Calculated properties

- wurtzite GaN (P6₃mc, #186), lithium–magnesium complex (Li_Ga–Mg_Ga), spin state with total moment 1 μB for defect charge 0 and 2 μB for defect charge -1, metastable form of the defect at charge 0: DD-r²SCAN (remark: may be a broken-symmetry spin state; such values missed their lab check) effective phonon energy (charge 0, along the 0/-1 configuration coordinate) 35 meV, relaxation energy (charge -1, from the geometry of charge 0) 0.73 eV, Huang Rhys factor (charge -1, from the geometry of charge 0) 16, effective phonon energy (charge -1, along the 0/-1 configuration coordinate) 42 meV, emission width at 0 K (electron capture at charge 0) 0.40 eV
- amorphous 10:1:1 indium-gallium-zinc oxide, O atom (bonded to 4 In; 3.32 Å from the defect) at interstitial H (charge -1; as a hydroxyl; nearest metals In at 2.7 Å, In at 2.8 Å, In at 2.8 Å, In at 3.0 Å and In at 3.0 Å): r2SCAN (remark: not checked against measurements; a learned potential made the glass; metals trap two of the electrons, and in HSE06 such forms are almost never as stable as charge +1; includes a lasting rearrangement of the glass; without the cell's charged background, about 0.2 eV higher per unit of positive charge; with the core hole its sign may differ) initial-state O 1s binding-energy shift (relative to its element's mean in the defect-free film) -0.08 eV, initial-state O 1s binding-energy shift (relative to the same atom without the defect) -0.38 eV
- cubic rocksalt (B1) AlN with gallium and gadolinium substituting 8.33% and 8.33% of the cations, respectively, zero stress, one Al₄₀Ga₄Gd₄N₄₈ special quasirandom structure (SQS): r²SCAN+rVV10 effective coordination number of Al 5.7, mean bond length of Al 2.045 Å, effective coordination number of Gd 6.0, mean bond length of Gd 2.266 Å, effective coordination number of Ga 5.5, mean bond length of Ga 2.079 Å
- atomic O on acac-precovered Ru(101̄5) (1.8 acac/nm²), 1.69 nm² cell, acac: acetylacetonate: RPBE//rev-vdW-DF2 (remark: the same calculation in rev-vdW-DF2 missed its lab check on clean surfaces; the clean surface's cell may differ in width) change in adsorption energy from the clean surface (positive if weaker) -0.17 eV
- TiTaN₂ (I4₁/amd, #141), germanium diffusing by the vacancy mechanism, ordered compound, not a random alloy, X_N–V_N pair (X = migrating atom): r2SCAN Bader charge of Ge (in the lowest state) -1.25 e, magnetic moment of Ge (in the lowest state) 0 μB, relaxation volume (in the lowest state) 12.2 Å³, shortest Ge-Ti distance (in the lowest state) 2.34 Å, shortest Ge-Ta distance (in the lowest state) 2.41 Å, shortest Ge-N distance (in the lowest state) 2.94 Å
- alpha-Al2O3 (R-3c), C on Al's site next to Si on Al's site, charge +1, spin 1/2, about C3 symmetry, nucleus: Al with 6 O at 1.82 to 2.17 Å, 3.0 Å from the atom with the most spin, mean of 3 alike: PBEsol on HSE06 geometries (remark: the isotropic part lacks core polarization) isotropic ²⁷Al hyperfine coupling a 7.51 MHz, axial ²⁷Al hyperfine coupling b (A∥ = a + 2b) 1.28 MHz
- Sn interstitial in a-Zr₄₁Si₁₁N₄₈, starting positions at the largest voids, after relaxation, mean over sites: PBEsol on r²SCAN geometries (remark: the same calculation in r2SCAN missed its lab check; a learned potential made the glass; other atoms move most in some hops; single hops understate the barrier to diffusion) barrier of the easiest single hop 1.21 eV, solution energy at the easiest hop's saddle (against bulk Sn) 2.17 eV
- Ga-on-As defect near the interface of Al₂O₃ on an As-terminated GaAs(001) substrate, 9.4 Å into the GaAs from interface 2, the lower As-terminated (001) face of GaAs against Al2O3, at a site bonded to 4 Ga: HISS (remark: one site in one model; not converged with the cell's size; the same calculation in HSE06 missed its lab check) effective correlation energy U (charge +1) 0.27 eV, effective correlation energy U (charge 0) 0.47 eV, effective correlation energy U (charge -1) 0.32 eV
- non-crystalline Ga-Zn oxide of metal composition Ga:Zn = 2:1, Ga atom (bonded to 5 O at 1.91 to 1.97 Å), defect-free, melt-quenched sample 5: HSE06 on r²SCAN geometries (remark: such values missed their lab check; a learned potential made the glass) quadrupole coupling C_Q of ⁷¹Ga 14.0 MHz
- gas-phase ligand-exchange reaction SiHCl₂CH₃ + Al(CH₃)₃ → SiCl₂(CH₃)₂ + AlH(CH₃)₂: ωB97M-V//ωB97X-D3(BJ) (remark: not checked against measurements) reaction enthalpy at 298 K -15.0 kJ/mol, Gibbs energy of reaction at 100 °C and 1 bar -12.9 kJ/mol, Gibbs energy of reaction at 200 °C and 1 bar -12.7 kJ/mol, Gibbs energy of reaction at 300 °C and 1 bar -12.7 kJ/mol, Gibbs energy of reaction at 400 °C and 1 bar -12.7 kJ/mol
- ZB InP, interstitial indium, μ_tot(q = +3) = 0 μB, μ_tot(q = +2) = 1 μB: DD-r²SCAN + one-dimensional multiphonon theory with HSE06 coupling (remark: other routes probably dominate; depends on where the coupling is taken; such values missed their lab check badly, and real capture can be far faster) direct multiphonon capture cross-section at 300 K (hole capture at charge +2) 1.3e-23 cm²
- out-diffusion of O toward the Si-terminated hexagonal MoSi₂(101̄1) surface, O coverage 5.6 atoms/nm² (4 per cell), most weakly bound atom moving from its most stable subsurface site (depth ≤ 2.15 Å) to its most stable surface site, the rest staying adsorbed: rev-vdW-DF2 (remark: not checked against measurements; the saddle leads to a state with a displaced host atom; not the effective barrier, as the route passes a lower minimum that would trap the atom) energy of the saddle point relative to the starting site (without zero-point energy) 0.16 eV